Computed values

With r²SCAN ΔSCF on r²SCAN+rVV10 geometries, we obtain for an F atom (bonded to B, and to Hf of the surface) of intact adsorbed BF3 on aminated m-HfO2(001) with 3.8 bridging NH2/nm² and 3.8 bridging OH/nm² (coverage 0.95 per nm²) (remark: not checked against measurements; the surface is metastable, as it has a lower form) a chemical shift ΔE_b of the fluorine 1s binding energy relative to fluorine bonded to boron in BF3 vapour of -4.35 eV, a F 1s BE shift, initial-state part (reference: F bonded to B in gas-phase BF3) of -2.02 eV and a F 1s core-level shift minus its initial-state part, relative to F bonded to B in gas-phase BF3 of -2.33 eV.